Within PET-OMat-S (machine-learned potential), rhombohedral ordered MgSe0.5Te0.5 [R-3m, No. 166] is found to have a B0 of 53 GPa.